Simulation summary

Calculations on CdZn2P2 (P-42m) with WC yield a volume per atom of 19 Å^3/atom.